First-principles data

With BEEF-vdW, we obtain for Ba2TaVN6 (Amm2) (remark: doubtful: the cell and its end members may not have kept one structure) an E_mix (ref. BaVN3 and BaTaN3, both Cmcm) of 12.15 meV atom⁻¹.